First-principles data

| formula | space group | functional | remark | maximum zone-center phonon frequency (no LO-TO splitting) [1/cm] |
|---|---|---|---|---|
| LiCd2GaTe4 | I-4, tetragonal | DFT (PBEsol) | without LO-TO splitting | 342 |